rMS-RPBEl gives the (110) SrLaCoH<sub>6</sub> surface [F-43m] (5.1 Å film) a net spin moment of 0.22 μB/atom.
r²SCAN predicts that the (10-10) IrCo<sub>5</sub> surface [P-62m] (15.1 Å film) has a net spin moment of 1.68 μB/atom.
r²SCAN gives the (001) alpha-TeVO<sub>4</sub> surface [P2<sub>1</sub>/c] (12.1 Å film) a net spin moment of 0.17 μB/atom.
r²SCAN gives the (001) CoNiSi surface [Pnma] (3.5 Å film) a net spin moment of 0.72 μB/atom.
r²SCAN predicts that Ca<sub>2</sub>MnBiO<sub>6</sub> [C2/m] (remark: not the ground state) has a net spin moment of 0.32 μB/atom.
GGA-PBEsol gives a (110) film of VFe2Pt3 (about 8 Å thick ({110} on the underlying tetragonal axes), with Os for the outermost Fe) (remark: doubtful) a net spin moment of 0.42 μB/atom.
HSEsol gives the (100) MgMnSi surface [P4/nmm] (5.7 Å film) (remark: doubtful: the result may owe much to the strain of another method's geometry) a net spin moment of 1.22 μB/atom.
vdW-DF gives MoBr<sub>4</sub> [C2/m] a net spin moment of 0.19 μB/atom.
HSE gives the (100) double perovskite Sr<sub>2</sub>CuWO<sub>6</sub> surface (10.7 Å film) a net spin moment of 0.10 μB/atom.
HSE gives the (010) surface of SrAgCrTe3 [P21/m] (8.4 Å film) a net spin moment of 0.50 μB/atom.
GGA-PBEsol gives NpSb<sub>2</sub> [Cmce] a net spin moment of 1.24 μB/atom.
r²SCAN gives Fe<sub>3</sub>Co<sub>2</sub>Ni [P3m1] (remark: not the ground state) a net spin moment of 2.15 μB/atom.